First-principles data

| compound | space group | system | theory | remark | result |
|---|---|---|---|---|---|
| TaVO5 | P21/c, no. 14 | O vacancy (Vac_O), at (0.01, 0.52, 0.26), Wyckoff 4e, for the growth condition that minimizes the defect's E_f | r²SCAN with HSE06 band edges | further charges may be stable | formation energy E_f of the defect with charge +2 for a Fermi level at the top of the valence band -3.94 eV; formation energy E_f of the defect with charge +1 for a Fermi level at the top of the valence band -0.91 eV |
| chromium(V) fluoride (CrF5) | Pbcm, no. 57 | (100) surface, F termination above 2 F | r²SCAN+U+rVV10 | - | surface energy 0.12 J/m² |